Simulation summary

[r2SCAN + Landauer transport] S substituting for Ni at the Σ3 (111)[1-10] symmetric tilt grain boundary in CsCl-type NiAl, 3.52 solute atoms per nm² (remark: this method missed its lab check on pure metals' clean boundaries; the solute changed the boundary's structure; may not be converged): excess specific resistance relative to the clean boundary = 0.702 fΩ m², resistance–area product (RA) = 1.40 fΩ m², average reflection probability R = 60.2 %, specific Landauer conductance (per unit area) = 0.4298 ×10¹⁵ S/m²
[LAK + Landauer transport] Ti solute at the Σ9 (221)[1-10] STGB in fcc Cu, substituting for Cu, 1.3 solute atoms per nm² (remark: the same calculation in r2SCAN missed its lab check on pure metals' clean boundaries; may not be converged): excess specific resistance relative to the clean boundary = 0.149 fΩ m², resistance–area product (RA) = 0.403 fΩ m², average reflection probability R = 31.5 %, specific Landauer conductance (per unit area) = 0.7798 ×10¹⁵ S/m²
[PBEsol + spin-orbit coupling + Landauer transport] Si at the Σ11 (113) symmetric tilt boundary about [1-10] in fcc Ir, substituting for Ir, 8.16 solute atoms per nm² (remark: the same calculation in r2SCAN missed its lab check on pure metals' clean boundaries; the solute changed the boundary's structure; may not be converged): excess specific resistance relative to the clean boundary = 0.42 fΩ m², resistance–area product (RA) = 0.748 fΩ m², average reflection probability R = 59.2 %, specific Landauer conductance (per unit area) = 0.7913 ×10¹⁵ S/m²
[r2SCAN + Landauer transport] Mg at the Σ7 (21-30)[0001] symmetric tilt grain boundary in hcp Ru, substituting for Ru, 1.64 solute atoms per nm² (remark: this method missed its lab check on pure metals' clean boundaries; may not be converged): excess specific resistance relative to the clean boundary = 0.154 fΩ m², resistance–area product (RA) = 0.730 fΩ m², average reflection probability R = 51.7 %, specific Landauer conductance (per unit area) = 0.7083 ×10¹⁵ S/m²